Calculated properties

When ordered NbAs0.5P1.5 (Cm) (uniaxial strain ε = -0.75% along [001]) is calculated with DFT-PBE, the a-axis lattice constant is 9.005 Å, the b is 3.314 Å, the lattice constant c is 7.604 Å, the density is 5.883 g/cc, the average distance from each atom to its closest neighbor is 2.513 Å and the shortest center-to-vertex distance in the P coordination polyhedron is 2.334 Å. We ran DFT-PBE on Lu6Co2Al (Immm) and found that its a-axis lattice constant is 9.048 Å, its b is 9.260 Å and its lattice constant c is 9.730 Å.